Calculated properties

With r²SCAN+rVV10, we obtain for the etch step (*CH2)(*O)2SiF + HF(g) + NH3(g) → (*CH2)(*O)SiF2 + *OH + NH3(g) (HF breaking the Si-O back bond, with NH3 as the proton's relay; CH2 in place of one of the site's O neighbours) on (101) surface of α-cristobalite SiO2 with a single-silanol density of 4.9 nm⁻² (1.63 nm² cell) (remark: this method missed its lab check on barriers; a lower adsorbed state, with the proton already passed, may exist) a ΔE‡ relative to the adsorbed reactants of 1.01 eV.
Calculations on the reaction CH3OH* + Br* → CH3O* + HBr* on Mo(110) precovered with 5.3 Br per nm² (1.12 nm² cell) with r²SCAN+rVV10//rev-vdW-DF2 (remark: the same calculation in rev-vdW-DF2 missed its lab check on clean surfaces' barriers) yield a difference in gas-referenced transition-state energy between the covered and clean surfaces (covered − clean) of 0.82 eV.
Calculations on an O atom (bonded to 2 In, 1 Ga and 1 Zn; 2.78 Å from the defect) at interstitial H (charge -1; as a hydroxyl; nearest metals Ga at 2.4 Å, Ga at 2.4 Å, Zn at 2.5 Å, In at 3.1 Å and In at 3.2 Å) in non-crystalline InGaZnO4 formed by cooling at 3 kelvin per picosecond with r²SCAN (remark: such values missed their lab check; a learned potential made the glass; metals trap two of the electrons, and in HSE06 such forms are almost never as stable as charge +1; includes a lasting rearrangement of the glass) yield a ¹⁷O C_Q of -2.03 MHz and an EFG asymmetry parameter η of 0.38.
Calculations on the electron-induced dipolar dissociation of gaseous RuF(CO)3 into F⁻ and Ru(CO)3⁺ with CCSD(T)//ωB97X-D3(BJ) (remark: not checked against measurements) yield a 0 K thermochemical limit for the reaction of 8.36 eV.
Calculations on the aqueous [In(H2P2O7)(H2O)5]⁺ ion (octahedral, singlet, ligand bound by 1 phosphoryl O, protonated at phosphoryl O ×2; ligand, in any protonation state: pyrophosphate) with B3LYP-D4/C-PCM with 12 explicit outer waters yield an average In–O(phosphoryl) bond length of 2.108 Å, a ⟨r(In–OH2)⟩ of 2.204 Å, a total number of HBs donated to the outer solvating waters of 10 and a no. of H-bonds accepted from outer H₂O of 7.
With r²SCAN+rVV10, we obtain for the ligand transfer F* + HCOOH → HCOO* + HF, which hands HCOO to a top Hf atom (originally bonded to 5 F and 1 O) on amorphous HfO2 with 6.7 F per nm² (1.19 nm² cell) (remark: this method missed its lab check on barriers; a lower path may exist; one patch of a glass that a learned potential made; the barrier may be largely the molecule's release from another site; the surface is metastable, as it has a lower form) an intrinsic barrier from the adsorbed state of 1.13 eV, a ΔETS (relative to the separated reactants) of -0.36 eV, a transition-state energy relative to the adsorbed products of 0.45 eV and an overall activation energy with desorption included, taken as the largest climb from any state to a later one of 1.41 eV.
With RPBE//r²SCAN+rVV10, we obtain for the reaction N-H* + SiH2I2 → N-SiH2I* + HI (first ligand exchange) on β-Si3N4(0001) substrate with reactive-site densities of 6.0 NH2/nm² and 6.0 NH/nm² (1.50 nm² cell) (remark: not checked against measurements) a binding energy before reaction (negative if bound) of 0.53 eV, a reaction energy with both reactants and products at infinite separation of 0.34 eV, a pre-desorption reaction energy, from separated reactants to adsorbed products of 0.28 eV and a product desorption energy of 0.06 eV.
With ωB97M-V/SMD//B3LYP-D4, we obtain for Si-C bond breaking by aqueous N(CH3)4⁺ OH⁻ etchant in the Si(OSiH3)3-CH3 cluster model of low-k carbon-doped oxide (3 further explicit waters, etchant at 1 mol/L, its parts already together, associative path) (remark: this method missed its lab check) an overall free-energy barrier ΔG‡ (25 °C, largest climb from the reactants or any earlier minimum) of 126.7 kJ/mol and a decadic logarithm of the Eyring–Polanyi rate per bond in s⁻¹ at 25 °C with the pre-formed etchant complex at 1 mol dm⁻³ of -9.4.
With r²SCAN+rVV10, we obtain for AlMe3 adsorbed on Ru(0001), with a quarter layer of O in hcp hollows (2×2) (coverage 0.99 per nm², intact) (remark: partly dissociated, with a bond stretched by over 18%; at best metastable, as a reacted form is lower in r2SCAN+rVV10) a net atoms-in-molecules (Bader) charge on the adsorbate of 0.75 e and a change in work function on adsorption (ΔΦ) of -0.69 eV.
Calculations on a Cl atom (bonded to Si, and to Ti of the surface; Cl-Si 2.12 Å, Cl-surface Ti 2.77 Å) of intact adsorbed Si(nPr)Cl3 on clean (100)-oriented TiN surface (coverage 0.86 per nm²) with r²SCAN ΔSCF on r²SCAN+rVV10 geometries (remark: not checked against measurements; at best metastable, as a reacted form is lower; a bond of the surface opens) yield a core-level Cl 2p3/2 binding-energy shift (relative to Cl bonded to Si in gaseous Si(nPr)Cl3, after adding the adsorbate-free surface's work function) of -2.90 eV, an initial-state part of the Cl 2p3/2 shift (relative to Cl bonded to Si in gaseous Si(nPr)Cl3, after adding the adsorbate-free surface's work function) of -0.71 eV and a final-state (screening) part of the Cl 2p3/2 shift (relative to Cl bonded to Si in gaseous Si(nPr)Cl3, after adding the adsorbate-free surface's work function) of -2.19 eV.
Calculations on an O vacancy with added S near the interface of amorphous Al2O3 on bixbyite In2O3(001) (0.1 Å into the amorphous Al2O3 from interface 1) with r²SCAN (remark: one site in one model; shallow levels aren't counted) yield a thermodynamically stable charge state q at EF = Ev of bixbyite In2O3 of 2 e and an energetically favored defect charge for a Fermi energy at the bottom of the bixbyite In2O3 conduction band of 0.00 e.
With optB86b-vdW on r²SCAN geometries, we obtain for an interstitial Sn atom in Al1 N2 Ti1 in I41/amd (an ordered alloy) (remark: not checked against measurements; a lower, disordered structure isn't counted; it pushes an atom of Al off its site) a Sn defect formation energy (reference: elemental bulk Sn) of 14.00 eV.
With optB88-vdW//rev-vdW-DF2, we obtain for the reaction Al(CH3CH(CH2)CH3)2* → Al(CH3CH(CH2)CH3)* + CH3CH(CH2)CH3* on Al-terminated Al3Ti(110) (remark: the same calculation in rev-vdW-DF2 missed its lab check; no saddle was found on the path) an activation energy along the proposed path, from the adsorbed reactant of 0.04 eV.
Calculations on a single Al adatom on Si(100)-(2×1), with one H on each dimer atom (including any reaction with the surface) with HSE06+D3(BJ)//r²SCAN+rVV10 (remark: the same calculation in r2SCAN+rVV10 missed its lab check; it reacts with the surface, and a lower structure may well be missing) yield a single-atom adsorption strength relative to the gas-phase atom (higher = more strongly bound) of 1.32 eV.
With CCSD(T)//ωB97X-D3(BJ), we obtain for the gas-phase proton-transfer reaction IrCl(CO)3 + CH3OH → Ir(CH3O)(CO)3 + HCl (remark: the same calculation in ωB97M-V missed its lab check on transition metals' reaction enthalpies) a ΔHr(T = 298 K) of 86.9 kJ/mol.
Calculations on Cl trapped at a vacancy of Ta in TaN in P-62m (the lowest of the inequivalent Ta sites) with r²SCAN (remark: not checked against measurements; the small cell strains the interstitial, raising its energy; includes the vacancy's move to another kind of site) yield a log10 of the vacancy concentration per host atom required to trap 50% of the Cl at 100 °C of -49.7, a log10 of the vacancy concentration per host atom required to trap 50% of the Cl at 400 °C of -27.6 and a log10 of the vacancy concentration per host atom required to trap 50% of the Cl at 800 °C of -17.4.
Calculations on Ni(tmeda) adsorbed on Ni/Si-terminated NiSi(111) (tmeda: tetramethylethylenediamine) with rev-vdW-DF2 yield a shortest adsorbate-to-substrate Ni–Si bond distance of 2.26 Å, a shortest bond from adsorbate Ni to surface Ni of 2.51 Å, a shortest adsorbate-to-substrate N–Si bond distance of 2.14 Å, a d_max(C-N) within the adsorbate of 1.51 Å, a d(C–C) in the adsorbate of 1.53 Å and an adsorbate Ni–N bond length of 2.06 Å.
Calculations on dissociation of adsorbed SiH2N(CH3)2 into SiHN(CH3)2* and H* on Si-terminated t-WSi2(112) (tetragonal) with harmonic transition-state theory on optB88-vdW//rev-vdW-DF2 (remark: the same calculation in rev-vdW-DF2 missed its lab check on barriers; the surface itself rearranges) yield a common logarithm of the rate constant of the back reaction in s⁻¹ per site, at 300 °C and unit coverages of 8.3.
With RPBE//rev-vdW-DF2, we obtain for SiBrCH3(a) → SiCH3(a) + Br(a) on the Si-terminated (10-12) face of TaSi2 (remark: not checked against measurements) a ΔEr (each adsorbed species calculated separately) of -0.59 eV.
Calculations on the RP-type layered perovskite Sr3Ti2O7 ((001) film at +3% biaxial strain, space group Cmc21, the ideal Ruddlesden-Popper cell's axes a ≤ b) with LDA (remark: not checked against measurements) yield a mean Ti polar displacement along the a axis of 0.104 Å, an average Ti polar off-centering along b of 0.104 Å and a mean Ti polar displacement ⟨uc⟩ of 0.000 Å.
Calculations on the gas-phase dissociative ionization e⁻ + SiMe2(OSiH3) → SiMe2⁺ + SiH3O + 2 e⁻ with CCSD(T)//ωB97X-D3(BJ) (remark: not checked against measurements) yield a 0 K thermochemical limit for the reaction of 12.43 eV.
Calculations on gaseous NbOBr2 (name: dibromooxoniobium) with ωB97X-D3(BJ) yield a harmonic normal-mode frequency no. 1 of 6 counted from the lowest of 31 1/cm, a harmonic normal-mode frequency no. 2 of 6 counted from the lowest of 70 1/cm, a harmonic normal-mode frequency no. 3 of 6 counted from the lowest of 191 1/cm, a harmonic normal-mode frequency no. 4 of 6 counted from the lowest of 260 1/cm, a harmonic normal-mode frequency no. 5 of 6 counted from the lowest of 370 1/cm and a harmonic normal-mode frequency no. 6 of 6 counted from the lowest of 1076 1/cm.
With r²SCAN+rVV10, we obtain for In adatom on freestanding 1H-MoS2 (monolayer) with a triple S-column vacancy around one ring (where it lands) a Bader charge of In of 0.38 e, a Hirshfeld-partitioned spin magnetization on In of 0.02 Bohr magnetons, a spin moment of the whole cell (N↑ − N↓) of 1 Bohr magnetons and a shortest In-Mo distance of 3.15 Å.
With scalar-relativistic ωB97M-V, we obtain for an isolated He⁰–Ru⁰ atom pair (lowest electronic state found, head-on collision, by centre-of-mass energy) (remark: not checked against measurements) an internuclear separation at closest approach for E = 1 eV of 1.564 Å, an internuclear separation at closest approach for E = 3 eV of 1.321 Å, an internuclear separation at closest approach for E = 10 eV of 1.084 Å, an internuclear separation at closest approach for E = 30 eV of 0.862 Å, an internuclear separation at closest approach for E = 100 eV of 0.626 Å and an internuclear separation at closest approach for E = 300 eV of 0.4412 Å.